Simulation summary

We ran ωB97X-D3(BJ) on the transition state of the gas-phase protolysis SiH3N(CH3)2 + CH3CH(CH3)OH → SiH2(N(CH3)2)(OCH(CH3)2) + H2 (on the singlet potential energy surface) and found that its forming H-H bond distance is 1.15 Å and its forming H···H Mayer bond order is 0.38.
We ran optB88-vdW//rev-vdW-DF2 on the reaction AlH(CH3)2* → Al(CH3)2* + H* on Al-terminated RuAl(100) precovered with 1.9 PF3 per nm² (surface cell area 1.07 nm²) (remark: the same calculation in rev-vdW-DF2 missed its lab check on clean surfaces' barriers; it may split as it lands) and found that its activation energy from the adsorbed reactant is 0.90 eV.
When gaseous VCl3(OEt) (name: trichloro(ethoxo)vanadium) is calculated with binary-encounter-Bethe (BEB) theory on G0W0 levels//ωB97X-D3(BJ) (remark: not checked against measurements), the ionization rate constant K_iz for Maxwellian electrons at T_e = 2 eV is 3.4e-16 m³/s, the ionization rate constant K_iz for Maxwellian electrons at T_e = 3 eV is 3.3e-15 m³/s, the ionization rate constant K_iz for Maxwellian electrons at T_e = 5 eV is 2.5e-14 m³/s and the ionization rate constant K_iz for Maxwellian electrons at T_e = 10 eV is 1.4e-13 m³/s.
When a Mo_i center in ordered Ga0.75Al0.25P (P-43m) (alloy with an ordered atomic arrangement) is calculated with r2SCAN with HSE06 band edges (remark: a lower state may be missing), the zero-phonon line for electron capture in charge state +1 is 1.25 eV, the reorganisation energy λ for electron capture by a centre of charge +1 is 0.14 eV, the average phonon energy for electron capture in charge state +1 is 34 meV, the lower bound on the Huang–Rhys factor S for electron capture in charge state +1 is 4.0, the configuration-coordinate crossing-point barrier for electron capture by the +1 charge state is 2.28 eV and the emission bandwidth at 300 K for electron capture by a center of charge +1 is 0.21 eV.
We ran RPBE ΔSCF on r2SCAN+rVV10 geometries on an I atom (in I3Ti; bonded to Ti; accepting an H bond from N; one of 3 alike) of the adsorbed product of the step N-H* + TiI4 → N-TiI3* + HI on NH-terminated TiN(111) (1 ML of NH on the sites of the next N layer) (surface concentration Γ = 1.08 nm⁻²) (remark: its lab check passed, but had no case like this; an idealized termination; the product may have lower forms) and found that its I 3d5/2 binding energy (referenced to the Fermi level, calibrated to one measured line) is 618.61 eV.
When the Sr_Hf–C_O pair in ordered Hf0.5Zr0.5O2 (Pc) (polar orthorhombic, layer-by-layer Hf/Zr ordering on (001), defect charge +1, total spin 1/2, O site (nearest neighbors: 2 Hf + 2 Zr, avg. 2.19 Å), defect point group ≈ C1) is calculated with HSE (remark: this charge is never the stable one), the total spin population on the C atoms is 0.56 electrons, the total spin population on the Hf atoms is 0.06 electrons, the total spin population on the O atoms is 0.27 electrons, the total spin population on the Sr atoms is 0.00 electrons and the total spin population on the Zr atoms is 0.11 electrons.
We ran r²SCAN on (100) cleavage of HfC (hafnium(IV) carbide) (Fm-3m) (hafnium and carbon in the top layer of each fracture surface, split between planes spaced 2.32 Å apart) (remark: not checked against measurements) and found that its ideal work of separation to form two surfaces relaxed with (1×1) periodicity is 3.73 J/m2, its unrelaxed work of separation (both surfaces combined) is 3.93 J/m2, its theoretical cohesive strength for rigid-block separation is 30.4 GPa, its crack opening at the maximum of the traction–separation curve is 0.45 Å and its unrelaxed work of separation per bond broken is 1.32 eV.
We ran HSE on an Au_Mg center in MgO (magnesium monoxide) (charge +2, spin 1/2, about D4h symmetry, nucleus: Au with 6 O at 2.02 to 2.21 Å, part of the defect and with the most spin) (remark: transition-metal guests' couplings missed their lab check; the orbital term is left out, and may be large) and found that its smallest-magnitude principal value of the ¹⁹⁷Au hyperfine tensor is -38.5 MHz, its A(¹⁹⁷Au) principal value (second largest in magnitude) is -90.5 MHz, its principal component of the ¹⁹⁷Au HFC tensor with the largest absolute value is -90.5 MHz and its ¹⁹⁷Au isotropic hyperfine coupling from core spin polarization is -71.9 MHz.
We ran RPBE on r2SCAN+rVV10 geometries on one V atom on free-standing monolayer 1T-SnS2 with one S vacancy in the upper face (remark: the same calculation in r2SCAN+rVV10 missed its lab check; a lower state that displaces an atom of the sheet isn't counted) and found that its −ΔE_ads at the most stable site, relative to the free atom is 6.12 eV and its energy at the most stable site relative to an adatom on the pristine sheet is -1.79 eV.
We ran r²SCAN on amorphous NbN with one Nb atom replaced by In (avg. over sites) (remark: a learned potential made the glass) and found that its Bader charge of In is 0.83 e, its Bader region volume of the In atom is 15.3 Å3, its In magnetic moment is 0 μ_B and its separation of the indium atom from its closest neighbor is 2.23 Å.
When the etch step SF6(g) → F (on 1 Ti) + SF5 (on 1 O) (SF6 breaking its S-F bond) on clean TiO2(110) (rutile) (1.15 nm² surface cell) is calculated with RPBE//r2SCAN+rVV10 (remark: not checked against measurements; sensitive to the slab's thickness), the pre-reaction adsorption energy, negative for a bound state is 0.35 eV and the ΔE_rxn (separated reactants → product) is -0.44 eV.
We ran PBEsol on HSE06 geometries on the S_Si–Au_Si pair in Si (elemental silicon) (charge +1, spin 1, about C3v symmetry, nucleus: Au with 3 Si at 2.40 Å and 1 S at 2.71 Å, part of the defect and with the most spin) (remark: transition-metal guests' couplings missed their lab check; the ground state is unsure; the orbital term is left out, and may be large) and found that its ¹⁹⁷Au isotropic hyperfine coupling constant is -19.8 MHz and its dipolar part T of the ¹⁹⁷Au hyperfine coupling (A∥ = a_iso + 2T) is -8.92 MHz.
We ran r2SCAN+rVV10 on one triplet O2 molecule in glassy CaMgSi2O6 (lowest-energy interstitial site of one cell, centre 2.03 Å from the nearest pristine host atom, shortest nonbonded contact O···O 2.62 Å) (remark: not checked against measurements; a learned potential made the glass; bonds of the glass change; the search can miss sites where the gas takes an electron or reacts) and found that its gas insertion energy E_ins (w.r.t. the free gas, negative for binding) is 0.29 eV and its E_sol(with ZPE) − E_sol(without ZPE) is 0.05 eV.
When the band of the rock of NH2 bonded to Ga (2 modes per cell) at the reacting site before the step N-H* + SiMe3(NMe2) → N-SiMe3* + HNMe2 on GaN(10-10) with all Ga on-top sites singly occupied by NH2 and all N on-top sites by H (cell area 1.0 nm²) is calculated with r2SCAN+rVV10, the ω_harm (intensity-weighted mean) is 849 cm^-1 and the harmonic freq. (deuterated, H → D) is 624 cm^-1.
When gaseous MoHCl (name: chlorohydridomolybdenum) is calculated with G0W0@ωB97X-D3(BJ)//ωB97X-D3(BJ) (remark: not checked against measurements), the electron binding energy of occupied level 1, numbered downward from the highest with degenerate levels taken together is 8.8 eV, the electron binding energy of occupied level 2, numbered downward from the highest with degenerate levels taken together is 8.8 eV, the electron binding energy of occupied level 3, numbered downward from the highest with degenerate levels taken together is 9.2 eV, the electron binding energy of occupied level 4, numbered downward from the highest with degenerate levels taken together is 9.5 eV, the electron binding energy of occupied level 5, numbered downward from the highest with degenerate levels taken together is 10.9 eV and the electron binding energy of occupied level 6, numbered downward from the highest with degenerate levels taken together is 11.3 eV.
We ran r²SCAN on Hf-doped layered hexagonal AlN with charge-compensating cation vacancies (Hf on 6.25%, vacancies on 2.08% of cation sites), layers held flat (epitaxially strained to the (0001) plane of the wurtzite phase at 0% biaxial strain, single Al44Hf3N48 SQS) (remark: not checked against measurements) and found that its energy above the wurtzite film is 358.3 meV per formula unit.